Ag replacing Ga (Ag_{Ga}) in GaN (charge +1, spin 3/2, about C3v symmetry, nucleus: Ga with 4 N at 1.93 to 1.96 Å, 3.24 Å from the atom with the most spin, mean of 3 alike) was studied in PBEsol on HSE06 geometries (remark: the isotropic part lacks core polarization), where its gallium-69 contact hyperfine constant equals -16.6 MHz and its anisotropic part (A∥ − a_iso)/2 of the ⁶⁹Ga hyperfine interaction equals 0.97 MHz. Within r2SCAN on HSE06 geometries, C on Al's site next to Ga on Al's site in α-Al2O3 (space group R-3c) (charge +3, spin 1, about C1 symmetry, nucleus: Ga with 5 O at 1.84 to 2.11 Å, part of the defect, 3.36 Å from the atom with the most spin) (remark: the isotropic part lacks core polarization; in a test radical the isotropic part was over 25% off the all-electron value) is found to have a gallium-69 contact hyperfine constant of -5.96 MHz and an anisotropic part (A∥ − a_iso)/2 of the ⁶⁹Ga hyperfine interaction of 0.35 MHz. Within PBEsol on HSE06 geometries, a Hf–Li defect pair (Hf_{Ga}–Li_{Ga}) in monoclinic Ga₂O₃ (charge +1, spin 1, on the Ga site with 4 O at a mean 1.84 Å and the Ga site with 6 O at a mean 2.00 Å, about C1 symmetry, nucleus: Ga with 6 O at 1.93 to 2.06 Å, 2.01 Å from the atom with the most spin) (remark: the isotropic part lacks core polarization) is found to have a gallium-69 contact hyperfine constant of -37.0 MHz and an anisotropic part (A∥ − a_iso)/2 of the ⁶⁹Ga hyperfine interaction of -0.47 MHz. A Li–Li defect pair (Li_{Zn}–Li_{Zn}) in GaInO₄Zn (space group P2/m, no. 10) (Ga and Zn ordered in rows, charge -1, spin 1/2, about Cs symmetry, nucleus: Ga with 4 O at 1.84 to 1.86 Å, 2.64 Å from the atom with the most spin) was studied in r2SCAN on HSE06 geometries (remark: the isotropic part lacks core polarization; in a test radical the isotropic part was over 25% off the all-electron value), where its gallium-69 contact hyperfine constant equals -38.8 MHz and its anisotropic part (A∥ − a_iso)/2 of the ⁶⁹Ga hyperfine interaction equals -0.33 MHz. Within r2SCAN on HSE06 geometries, a Ga–S defect pair (Ga_{As}–S_{As}) in AsGa (charge +1, spin 1, about Cs symmetry, nucleus: Ga with 1 Ga at 2.39 Å, 2 As at 2.47 Å and 1 S at 2.50 Å, 2.39 Å from the atom with the most spin) (remark: the ground state is unsure; the isotropic part lacks core polarization; in a test radical the isotropic part was over 25% off the all-electron value) is found to have a gallium-69 contact hyperfine constant of -56.1 MHz and an anisotropic part (A∥ − a_iso)/2 of the ⁶⁹Ga hyperfine interaction of 2.05 MHz. Within DD-PBE0 on HSE06 geometries, Tc on Ga's site in zinc-blende GaP (space group F-43m) (charge -1, spin 1/2, about C3v symmetry, nucleus: Ga with 4 P at 2.37 Å, 3.81 Å from the atom with the most spin, mean of 6 alike) (remark: the isotropic part lacks core polarization) is found to have a gallium-69 contact hyperfine constant of 26.5 MHz and an anisotropic part (A∥ − a_iso)/2 of the ⁶⁹Ga hyperfine interaction of 0.97 MHz.